When Ga<sub>3</sub>AlP<sub>3</sub>As (Cm, #8) (biaxially strained by +1.5% in the (001) plane) is calculated with r2SCAN meta-GGA (remark: doubtful), the mean electron mass is 0.24 electron masses.
We ran r2SCAN+D3(BJ) on GaAlBN<sub>3</sub> (P6<sub>3</sub>mc, #186) and found that its mean electron mass is 0.33 electron masses.
We ran mBJ on sinoite (Si<sub>2</sub>N<sub>2</sub>O) (biaxially strained by +2.4% in the (010) plane) and found that its mean electron mass is 0.47 electron masses.
When La<sub>2</sub>ScAlO<sub>6</sub> (Fm-3m, #225) is calculated with DFT (PBE), the mean electron mass is 0.60 electron masses.
When SnSi2O6 (C222) (+3% biaxial strain in the (100) plane) is calculated with DFT (PBE), the mean electron mass is 0.61 electron masses.
When BaSrZr<sub>2</sub>O<sub>6</sub> (Amm2, #38) (sheared by +1.12% between the [100] and [010] axes) is calculated with DFT (PBEsol), the mean electron mass is 0.54 electron masses.
We ran DFT-LDA on GaBP<sub>2</sub> (P3m1, #156) (remark: doubtful: the gap is so narrow that the bands may be inverted) and found that its mean electron mass is 0.32 electron masses.
When InScZnO4 (R3m) (+3% uniaxial strain along [1-100], other dimensions held) is calculated with DFT (PBEsol), the mean electron mass is 0.25 electron masses.
When CdSnO2 (P4mm) is calculated with DFT-LDA, the mean electron mass is 0.35 electron masses.
We ran MS2 on TlSbO<sub>3</sub> (R-3, #148) and found that its mean electron mass is 0.71 electron masses.
We ran rSCAN on ZrSiC2 (P3m1) (remark: doubtful) and found that its mean electron mass is 0.81 electron masses.
We ran optB88-vdW on BaSrTi2O6 (R3m) (-0.8% biaxial strain in the (0001) plane) and found that its mean electron mass is 1.03 electron masses.